RPBE on r²SCAN geometries run on Pd2Si [P-62m], dissolved Re, rich limits set by the pure elements or spontaneous vacancies, ignoring other compounds (remark: the same calculation in r2SCAN missed its lab check) finished: equilibrium activation energy for diffusion by the Pd vacancy mechanism, relative to its most stable site (Pd-rich limit) = 2.71 eV, equilibrium activation energy for diffusion by the Pd vacancy mechanism, relative to its most stable site (Si-rich limit) = 1.65 eV